monoclinic SrCu₂RhN₃ (space group Pm, no. 6) by r2SCAN meta-GGA => energy of formation -0.24 eV per atom
cubic CdTi₂Se₄ (space group Fd3̄m, no. 227), double counting: fixed, bands: pbesol, kelvin: 600 by PBEsol+DMFT at 600 K with a fixed double counting => magnetic ions' share of the states at the poorer edge of the gap by DMFT, taken as 0 if there is no gap or a wide band sets it 0.00 %
NaInSnO4 (space group P21/c), (011) surface by r2SCAN meta-GGA => surface energy 1.27 J/m²
Hg3Cd4Te6I2 (space group P3m1), (11-20) surface by r2SCAN meta-GGA => surface energy 0.15 J/m²
monoclinic MgNb₂Ru₂Se₈ (space group C2/m, no. 12), spin polarisation off by r²SCAN+rVV10 => energy of formation -0.78 eV per atom
triclinic InIrO (space group P1̄, no. 2) by r2SCAN meta-GGA => density 12.26 g/cm³, energy above competing phases 75 meV/atom, cohesive energy 5.12 eV/atom, states at Fermi level 0.33 per eV per atom
monoclinic Sc₃MgPtP₅ (space group P2₁/m, no. 11) by r²SCAN+rVV10 => energy of formation -1.24 eV per atom
triclinic RhZn₃As₃ (space group P1, no. 1) by r²SCAN+rVV10 => net moment 0.00 μB per atom
InGaS3 (space group Pnnm), (010) surface by r²SCAN+rVV10 => surface energy 0.13 J/m²
orthorhombic ordered Rb₀.₂₅K₀.₅Li₀.₂₅Ge₀.₇₅Si₀.₂₅ (space group Pmn2₁, no. 31), (102) face by r2SCAN meta-GGA (remark: may be polar) => surface energy 0.36 J/m²
orthorhombic BeGeN₂ (space group Pna2₁, no. 33) by r2SCAN meta-GGA => shear modulus 157 GPa, Young's modulus 377 GPa
Mn4Ge (space group C2/m) by r2SCAN meta-GGA => theoretical band gap 0.00 eV
tetragonal W₄Si₃ (space group I4/mcm, no. 140) by r2SCAN meta-GGA => density 13.78 g/cm³, energy above competing phases 268 meV/atom, cohesive energy 6.49 eV/atom, states at Fermi level 0.54 per eV per atom
monoclinic Ni₂SiO₅ (space group C2, no. 5) by r²SCAN+U => net moment 0.00 μB per atom
trigonal HfFe₃As₄ (space group P3̄m1, no. 164) by r²SCAN+rVV10 => density 8.27 g/cm³, cohesive energy 4.56 eV/atom, states at Fermi level 0.405 per eV per atom
InAlSnO4 (space group Pc) by r2SCAN meta-GGA => volume 13.1 Å³ per atom
monoclinic Sc₄MgSi₂ (space group C2/m, no. 12) by r2SCAN meta-GGA (remark: the magnetic order is undecided) => largest atomic moment 0.05 μB, magnetisation 0.03 T, size of the spin polarisation at Fermi level 6 %, lead of parallel spins over the best other order 1 meV per magnetic atom
orthorhombic CaNb₆Ga (space group Pmma, no. 51) by r2SCAN meta-GGA => energy of formation -0.10 eV per atom
orthorhombic VMnB (space group Cmcm, no. 63) by r2SCAN meta-GGA => energy of formation -0.53 eV per atom
Ba2Mn2O5 (space group C2), (11-2) surface by r2SCAN meta-GGA (remark: may be polar) => surface energy 0.93 J/m²
triclinic Na₄CrOsW₂O₁₂ (space group P1̄, no. 2) by r²SCAN+U => bulk modulus 144 GPa
LiBe4As3 (space group R3m) by r2SCAN meta-GGA => energy of formation -0.22 eV per atom
tetragonal phosphorus(V) bromide (PBr₅) (space group P4/nmm, no. 129) by diffusion Monte Carlo on cohesion (with LDA's fixed nodes) => cohesive energy by diffusion Monte Carlo 2.01 eV per atom
orthorhombic NbCrSn₄ (space group F222, no. 22) by DFT (PBEsol) => density 8.37 g/cm³, energy above competing phases 60 meV/atom, states at Fermi level 0.59 per eV per atom